Task: estimate the HSE06 result for S substituting for I (next to 2 In, 1 Na and 3 Rb) in Rb2NaInI4 in P2/m (1 in 16).
Answer: theoretical widest gap near the Fermi level 2.283 eV, theoretical gap between filled and empty levels 0.512 eV, net spin moment of the cell 1 μB and largest spin moment on one atom 0.233 μB

Task: estimate the PBEsol result for AuRhMg2 in #123.
Answer: bulk modulus 111 GPa

Q: What does r²SCAN give for NbScSi in #129?
A: The lattice constant a is 3.895 Å and the lattice constant c is 7.349 Å.

Q: What does PBEsol give for Ge2Si3C3 in #6?
A: The density of states within about 0.4 eV of the Fermi level is 0.172 states/eV per atom.

Task: estimate the SCAN+rVV10 result for Hf14SrSi9 in #8 (pair in the close arrangement) (remark: doubtful: it includes the strain energy of another functional's geometry).
Answer: interaction energy of the pair (negative for attraction) -0.498 eV

Task: estimate the v2-sregTM result for Nb_Ti in Cr2Ti3Si3 in #193 (1-in-12 replacement).
Answer: density of states within about 0.4 eV of the Fermi level 0.780 states/eV per atom

Q: What does GAM give for eta-Ta2N3 in #62?
A: The density of states within about 0.4 eV of the Fermi level is 0.306 states/eV per atom.

Task: estimate the TM result for Au_Sn (next to 3 S and 3 Se) in Sn3Pb3S4Se2 in #2 (1-in-9 replacement) (remark: doubtful: the cells may differ in a second way, such as a distortion that only some of them made, so their differences needn't come from the stated change).
Answer: theoretical widest gap near the Fermi level 0.328 eV

Q: What does HSE06 give for TiNi3Si4 in Pmc21?
A: The formation energy is -0.49 eV per atom.

Q: What does r2SCAN+D4 give for HgBi2 in P-3m1?
A: The volume is 32.8 Å³ per atom.

Q: What does r²SCAN give for zinc-blende cadmium telluride in #216?
A: The hole mass (harmonic mean over directions) is 0.206 m_e and the highest zone-centre vibration of the computed cell is 143.7 cm⁻¹.
In experiments on it, the hole mass is 0.72 m_e.

Task: estimate the AM05 result for Ta_In in L12 InPt3 in #221 (1-in-8 replacement).
Answer: density of states within about 0.4 eV of the Fermi level 0.620 states/eV per atom